First-principles data

formula & symmetry & system & method & calculated bandgap energy [eV] \\
\hline
TaNbN$_{2}$ & P-3m1 & +1.5% shear deformation between [1-100] and [0001] & DFT (PBE) & 0.00 \\
chromium silicon telluride & - & freestanding sheet, +2% in-plane biaxial strain & HSE06 hybrid DFT & 1.24 \\
W$_{2}$HfMoS$_{4}$Se$_{4}$ & - & freestanding sheet & DFT-LDA & 0.00 \\
Li2Cu2NCl & Immm & - & PBE0 & 3.45 \\